Calculated properties

- SnSi2Ge3 (Cm), +1% biaxial strain in the (001) plane: PET-OMAD-S (machine-learned potential) lowest optical phonon frequency at Γ (imaginary shown as negative) 64.51 cm⁻¹
- Ta2Rh (I4/mcm): PBEsol heat of formation -0.30 eV per atom
- RbKSe (Pnma, No. 62): HSE12s CBM effective mass 0.29 mₑ
- YCoSi2 (Cmcm): PBEsol atomic volume 15.7 Å^3/atom